DFT results

With r²SCAN, we obtain for La6CO2N2 in C2/m an E_f of -1.75 eV atom⁻¹. Calculations on Sn5GaIn8 in I-4 with r²SCAN yield an E_f of 0.11 eV atom⁻¹.